Calculated properties

Task: estimate the r2SCAN result for BaSrCa2O4 in Cmmm, orthorhombic (remark: doubtful: the cell and its end members may not have kept one structure).
Answer: energy of mixing from BaSr3O4 and BaCa3O4 in the Cmmm structure 50.11 meV/atom